Calculated properties

crystal  symmetry  system  theory  remark  result
reactant complex of the gas-phase protolysis Rh(Me-amd)(CO)2 + N2H4 → Rh(NH2NH)(CO)2 + HMe-amd  -  singlet; HMe-amd: N,N'-dimethylacetamidine, Me-amd: N,N'-dimethylacetamidinate  ωB97X-D3(BJ)  -  entropy difference ΔS vs. free reactants (298 K, 1 bar) -176.0 J/(mol K); sum of Hirshfeld atomic charges Σq over the fragment from reactant 1 -0.11 e
monoclinic hafnium oxide  -  nearest-neighbor Si_{Hf}–Ti_{Hf} pair, charge -1, spin 1/2, about C1 symmetry, nucleus: Ti with 7 O at 2.01 to 2.33 Å and 1 Si at 2.83 Å, part of the defect and with the most spin  r2SCAN on HSE06 geometries  transition-metal guests' couplings missed their lab check; the orbital term is left out, and may be large; in a test radical the isotropic part was over 25% off the all-electron value  dipolar hyperfine constant T for ⁴⁷Ti (A∥ = a_iso + 2T) 15.5 MHz
the reaction SiH(CH3)3* → Si(CH3)3* + H* on Mo(110) precovered with 2.3 (Cp) per nm²  -  1.75 nm² cell  harmonic transition-state theory on rev-vdW-DF2  this method missed its lab check on clean surfaces' barriers; an adsorbed state may be short-lived; may be too fast, as any rise to the separated fragments isn't counted  log10 of the forward rate constant in s⁻¹ at 200 °C 11.0; log10 of the forward rate constant in s⁻¹ at 300 °C 11.2; log10 of the forward rate constant in s⁻¹ at 400 °C 11.2
dissociation of adsorbed CH₃CH(CH₃)OH into adsorbed CH₃CH(CH₂)OH and H on the Rh(111) surface precovered with 1.9 MeCp ligands per nm²  -  lateral cell area: 1.57 nm²  rev-vdW-DF2  this method missed its lab check on clean surfaces' barriers  Ea from the adsorbed reactant 0.73 eV
3C-SiC:Mg (F-43m, [Mg] = 3.0×10²¹ cm⁻³, 6.25% of Si sites)  -  periodically repeated neutral impurity with -43m point symmetry, at the pure host's r2SCAN lattice constants  r2SCAN meta-GGA  not checked against measurements  avg. NN bond length at the Mg atom 2.095 Å; displacement Δr of Mg relative to the host lattice site 0.00 Å; total magnetic moment per dopant 2 Bohr magnetons; mean undoped-host bond length at the substitution site 1.887 Å
AlN(0001), with three F for every four top Al atoms  -  In atom (in C2H6In; bonded to 2 C, and to 2 F of the surface) of reacted InMe3 (split into C2H6In (on Al and F) and CH3 (on Al)), coverage 1.00 per nm²  HSE06 ΔSCF on r2SCAN+rVV10 geometries  not checked against measurements; the slab has an unscreened polarization field; other products may be lower  XPS chemical shift of In 3d5/2 referenced to In bound to 3 C in gaseous In(CH3)3 1.40 eV
monoclinic zirconia  -  La_{Zr} center, charge +2, spin 3/2, about C1 symmetry, nucleus: O with 1 O at 2.10 Å and 4 Zr at 2.22 to 2.45 Å, 8.09 Å from the atom with the most spin  DD-PBE0 on HSE06 geometries  a lower, rearranged state exists  ¹⁷O hyperfine coupling (Axx + Ayy + Azz)/3 -22.8 MHz; anisotropic ¹⁷O hyperfine coupling constant b (A∥ = a + 2b) -24.3 MHz; nuclear quadrupole coupling constant of ¹⁷O -7.22 MHz; Voronoi atomic spin population ρ 0.452 electrons
bixbyite In2O3  Ia-3  Zn on In's site next to interstitial H, on the In site with 6 O neighbours at a mean 2.19 Å, net spin 1 μB at charge +1 and 0 μB at charge 0, in a metastable form at charge +1  HSE06 hybrid DFT  the host itself traps this carrier about as well  transition level ε(+/0) measured from the VBM 0.29 eV; donor ionization energy (+/0) 2.32 eV
ordered Mg₀.₂₅Zn₀.₇₅Se  P4̄3m, no. 215  Na_{Mg} center, chemically ordered alloy  r2SCAN meta-GGA  -  sodium Bader net charge at a total defect charge of -1 0.82 e
CH3CHCHC(CH3)O adsorbed on Al-terminated NiAl(100)  -  -  rev-vdW-DF2  this method missed its lab check on binding energies  ΔG_ads (harmonic approximation, 200 °C, 10 Pa) -1.89 eV; ΔG_ads (harmonic approximation, 300 °C, 10 Pa) -1.59 eV; ΔG_ads (harmonic approximation, 400 °C, 10 Pa) -1.29 eV
AlH₃(N(CH₃)₃) adsorbed on Al/Rh-terminated RhAl(110) precovered with 3.0 PF₃ per nm²  -  lateral cell area: 1.01 nm²  RPBE//rev-vdW-DF2  the same calculation in rev-vdW-DF2 missed its lab check on clean surfaces; it may split as it lands  adsorption energy penalty vs. the clean surface (positive = weaker binding) 0.51 eV
CH4 adsorbed on bare GaSb(110)  -  coverage 0.63 per nm², intact  r2SCAN+rVV10  this method missed its lab check  adsorption energy E_ads (negative = exothermic) -0.18 eV